First-principles data

When TiSnO4 (Cmmm) is calculated with HSE06 hybrid DFT, the theoretical min. direct gap is 3.43 eV.
When the perovskite SmCrO3(121) surface is calculated with r2SCAN meta-GGA, the ΔE_ads of undissociated NH3 at the r²SCAN level is -1.41 eV.
When the D8m Cr5Si3(100) surface (spin-restricted) is calculated with r2SCAN meta-GGA, the specific surface energy is 2.36 J m⁻².
When the NiIr2(001) surface (Immm) (spin-restricted) is calculated with r2SCAN meta-GGA, the vacuum work function is 4.90 eV.
We ran r2SCAN meta-GGA on Y2Cu5Al5 (Pmmm) and found that its compression modulus is 111 GPa.
When the dilute limit of P doping in YZrN2 (R-3m) is calculated with r2SCAN meta-GGA, the solution energy of P relative to its pure element is -0.83 eV, the phosphorus solution energy E_sol at saturation is 2.67 eV and the volume change per P solute atom is 14.2 Å^3.
We ran r2SCAN meta-GGA on Ba2Mg3In5 (P-4m2) and found that its V/N is 29.7 Å^3/atom.
When Zn3P2S8 (P-4n2) is calculated with r2SCAN+rVV10, the shear modulus is 23 GPa and the elastic modulus is 59 GPa.
We ran the study of doping limits (r2SCAN+rVV10, against HSE06's band edges) on ordered ZnSe0.75S0.25 (P-43m) and found that its p-type doping limit above the VBM is -0.48 eV and its n-type doping limit (E_CBM − E_F) is 0.00 eV.
We ran r2SCAN meta-GGA on the (001) surface of Ba2Pd7ZnP3 (I-4m2) and found that its specific surface energy is 0.65 J m⁻².
We ran r2SCAN meta-GGA on the He_i defect in Y4C7 (P21/c) and found that its E_bind (single He interstitial) is -1.23 eV, its relaxation volume of one He interstitial is 4.7 Å^3 and its net spin moment change of the simulation cell after inserting one helium atom is 0.00 Bohr magnetons.
We ran HSEsol on Cs12BiHg12Sb11Se36 (Cm) and found that its theoretical SOC-corrected band gap is 1.32 eV, its ρ is 6.07 g/cc and its energy relative to competing phases is 32 meV/atom.